Computed values

initially bare Rh(111), after adsorbing 8.0 Cl per nm² (0.75 nm² cell) was studied in r2SCAN+rVV10 (remark: from a provisional projection; r2SCAN+rVV10's magnetism here may be an artefact), where its mean ICOHP in the starting surface of the rhodium–rhodium back bonds that remain intact, surface Rh subsequently bonded to 1 added Cl equals -1.27 eV and its mean ICOHP of remaining rhodium–rhodium back bonds after the modification at surface Rh attached to 1 added Cl equals -1.19 eV.